tetragonal Co3AuN in P-4m2; MGGAC (remark: not the ground state); calculated energy gap: 0.00 eV
tetragonal TiNi<sub>2</sub>Pt in P4/mmm; RPA@r2SCAN; formation energy from the elements: -0.66 eV/atom
rhombohedral TiReS<sub>3</sub>Se in R3m; rVV10; minimum optical phonon frequency ω<sub>min</sub> at the Γ point (imaginary modes negative): 37.82 cm^-1
Ba4CuO5 in I4/m; r²SCAN (remark: doubtful); hole effective mass m<sub>h</sub>* harmonically averaged over directions: 1.797 m0